DFT results

Within r2SCAN meta-GGA, CrCaAs2 (R-3m) is found to have an average volume per atom of 21 Å^3/atom.
Within r2SCAN meta-GGA, Pt3BiO6 (Cmmm) is found to have an average QTAIM atomic volume of Bi of 16.8 Å3, an average QTAIM atomic volume of Pt of 15.8 Å3 and an average QTAIM atomic volume of O of 10.5 Å3.
Within r2SCAN meta-GGA, Ni9AlAs2 (P4/mmm) is found to have a principal component of the electric field gradient at the aluminum site of -0.06 ×10²¹ V/m², a ηQ(Al) of 0.00, a magnitude of CQ(Al) of 0.228 MHz, a highest pure quadrupole resonance frequency of aluminum of 0.068 MHz, a principal component of the electric field gradient at the arsenic site of 1.18 ×10²¹ V/m² and a ηQ(As) of 0.00.
Within r2SCAN meta-GGA, Fe4NbSc (F-43m) is found to have a L* (CIELAB colour) of 81, an a* of 1, a b* value of 4 and a chroma in the CIE L*a*b* colour space of 4.
Within HSE06 hybrid DFT, Cs2K2HgBi2 (R-3m) is found to have a calculated E_gap of 1.0 eV.
PtK2H2F8 (P21/c) was studied in r2SCAN meta-GGA, where its average QTAIM atomic volume of K equals 19.2 Å3, its average QTAIM atomic volume of Pt equals 12.2 Å3, its average QTAIM atomic volume of H equals 1.1 Å3 and its average QTAIM atomic volume of F equals 16.1 Å3.
ordered VW2.5Mo2.5 (C2/m) was studied in r2SCAN meta-GGA, where its optical reflectivity R at 450 nm equals 56 %, its optical reflectivity R at 550 nm equals 56 %, its optical reflectivity R at 633 nm equals 59 % and its optical reflectivity R at 650 nm equals 59 %.
BiSeBr (Pnma) was studied in r²SCAN+rVV10 shifted to the HSE06 gap, where its na(589 nm) equals 3.10, its index of refraction along b at a wavelength of 589 nm equals 3.41 and its RI at 589 nm (along c) equals 3.36.
HgCu2I3Br (Cm) was studied in r²SCAN+rVV10 shifted to the HSE06 gap, where its long-wavelength refractive index equals 2.39, its ε∞ equals 5.73, its n(589 nm) equals 2.69, its long-wavelength birefringence equals 0.124, its birefringence at 589 nm equals 0.261 and its energy at which direct absorption first reaches 1 per micrometre equals 1.73 eV.
IrCrAlO6 (P42nm) was studied in r²SCAN+U, where its principal component of the electric field gradient at the aluminum site equals 1.01 ×10²¹ V/m², its ηQ(Al) equals 0.22, its magnitude of CQ(Al) equals 3.57 MHz, its highest pure quadrupole resonance frequency of aluminum equals 1.06 MHz, its principal component of the electric field gradient at the chromium site equals -2.76 ×10²¹ V/m² and its ηQ(Cr) equals 0.72.
Tl3CmS3 (P21/m) was studied in r²SCAN+rVV10, where its density-of-states mass of conduction electrons equals 0.56 m_0, its conduction band effective density of states Nc at 300 K equals 1e+19 cm^-3, its E(next same-spin CB) − E(lowest CB) equals 0.00 eV, its hole effective mass mp* equals 0.56 m_0, its hole density-of-states effective mass equals 1.1 m_0 and its VB effective density of states at 300 K equals 3.1e+19 cm^-3.
Cu3In2P4O16 (P21/c) was studied in r²SCAN+U, where its distance to the convex hull equals 2 meV per atom and its ρ equals 4.49 g cm⁻³. In experiments on Cu3In2P4O16 (P21/c), the density is 4.519 g/cm³ (monoclinic, calculated from X-ray cell).
Within r²SCAN+rVV10, Ta2WTe6 (C2/m) is found to have an ε2^inter(3 eV) of 10 and an ε2^inter(5 eV) of 12.
Within r²SCAN shifted to the HSE06 gap, Nb2FePtSn2 (I-42d) is found to have a long-wavelength refractive index of 4.48, an ε∞ of 20.0, a n(589 nm) of 7.11, a long-wavelength birefringence of 0.030, a birefringence at 589 nm of 0.419 and an energy at which direct absorption first reaches 1 per micrometre of 1.80 eV.
ZnMgYCa (F-43m) was studied in r2SCAN meta-GGA, where its absorption cross section per unit volume of a small sphere in water from 400 to 700 nm equals 22 μm²/μm³ and its absorption cross section per unit volume of a small sphere in water from 700 to 1350 nm equals 8.7 μm²/μm³.
C10H12CuN4O6S2 (P-1) was studied in r²SCAN+rVV10, where its Cu atomic magnetic moment μ(Cu) equals 0.66 μ_B.
Zn2Pd3Sc (Cmmm) was studied in r2SCAN meta-GGA, where its Sc 3d PDOS at EF (states/eV/Sc atom) equals 0.34, its Pd 4d PDOS at EF (states/eV/Pd atom) equals 0.094 and its Zn 3d PDOS at EF (states/eV/Zn atom) equals 0.006.
Rh4HfSc2Y (R-3m) was studied in r2SCAN meta-GGA, where its average volume per atom equals 18 Å^3/atom.
Within HSE06 hybrid DFT, Li4PbFeO6 (C2) is found to have a calculated Eg (direct) of 1.83 eV and a calculated band gap with SOC of 1.70 eV.
TiIrCuGa (F-43m) was studied in r2SCAN meta-GGA, where its absorption cross section per unit volume of a small sphere in water from 400 to 700 nm equals 11 μm²/μm³ and its absorption cross section per unit volume of a small sphere in water from 700 to 1350 nm equals 3.8 μm²/μm³.
GaCaTeO5 (C2/c) was studied in r2SCAN meta-GGA, where its occupation n_4s per Ga atom equals 0.5, its centroid of the occupied Ga 4s PDOS (EF = 0) equals -7.94 eV, its occupation n_4p per Ga atom equals 0.8, its centroid of the occupied Ga 4p PDOS (EF = 0) equals -5.81 eV, its occupation n_5s per Te atom equals 1.2 and its centroid of the occupied Te 5s PDOS (EF = 0) equals -9.93 eV.
Within r2SCAN meta-GGA, AlGa2Hf (I-4m2) is found to have an occupation n_3p per Al atom of 2.0 and a centroid of the occupied Al 3p PDOS (EF = 0) of -3.71 eV.
Within r²SCAN+rVV10, C8H24InPSi2 (P-1) is found to have a density-of-states mass of conduction electrons of 0.56 m_0, a conduction band effective density of states Nc at 300 K of 1.1e+19 cm^-3, an energy separation between the two lowest conduction bands of 0.19 eV, a hole effective mass mp* of 17 m_0, a hole density-of-states effective mass of 9.5 m_0 and a VB effective density of states at 300 K of 7.4e+20 cm^-3.
Within r2SCAN meta-GGA, AlZr2Se (Cmcm) is found to have an ε2^inter(0.5 eV) of 22, an ε2^inter(0.75 eV) of 22, an ε2^inter(1 eV) of 20, an ε2^inter(1.25 eV) of 20, an ε2^inter(1.5 eV) of 19 and an ε2^inter(2 eV) of 16.